When monoclinic Al2TaNbO8 (Cm, no. 8) (-1.5% (001) biaxial strain) is calculated with WC, the average volume per atom is 11.6 Å³ per atom.
We ran rev-vdW-DF2 on WMoS3Se (P3m1) and found that its average volume per atom is 18.5 Å³ per atom.